- amorphous In-Ga-Zn-O (In:Ga:Zn = 1:3:2), Zn atom (neighbours O at 1.90, 1.93, 1.98 and 2.10 Å; nearest metal Ga at 2.81 Å), pristine, quenched model 6: r²SCAN ΔSCF (remark: not checked against measurements; a learned potential made the glass) zinc 2p core-level binding energy minus its mean value in the film without defects 0.03 eV
- amorphous In-Ga-Zn-O (In:Ga:Zn = 3:1:1), Zn atom (neighbours O at 1.98, 2.02, 2.08, 2.14 and 2.17 Å; nearest metal In at 2.89 Å), pristine, quenched model 7: LAK ΔSCF on r²SCAN geometries (remark: not checked against measurements; a learned potential made the glass) zinc 2p core-level binding energy minus its mean value in the film without defects 0.01 eV
- amorphous InGaZnO4 capped with amorphous SiO2 (model no. 2), Zn atom (bonded to 4 O at 1.93 to 2.15 Å; 3.7 Å from the defect's centre; 1.1 Å into the amorphous InGaZnO4 from the interface) at an O vacancy with added H (charge +3; 2.4 Å into the amorphous InGaZnO4 from the interface) in a stack: r²SCAN ΔSCF on HSE06 geometries (remark: atoms' shifts narrowly missed their lab check; one small model of the interface; includes a wider rearrangement of the stack; an unsure alignment; atoms move off their sites; the passivant doesn't stay bonded at the defect) Zn 2p core-level shift relative to the same atom in the defect-free structure 0.11 eV
- amorphous InZnO_x (In/Zn = 1/1), Zn atom (with a share of the trapped electrons; neighbours O at 1.95, 1.98 and 2.06 Å; nearest metal In at 2.75 Å; 2.77 Å from the defect) at interstitial H (charge -1; as a hydroxyl; nearest metals Zn at 2.4 Å, Zn at 2.5 Å, Zn at 2.8 Å, Zn at 2.8 Å and Zn at 2.8 Å): r²SCAN ΔSCF (remark: not checked against measurements; a learned potential made the glass; it may ionize in a larger cell; metals trap two of the electrons, and in HSE06 such forms are almost never as stable as charge +1; without the cell's charged background, about 0.2 eV higher per unit of positive charge) zinc 2p core-level binding energy minus its mean value in the film without defects -0.12 eV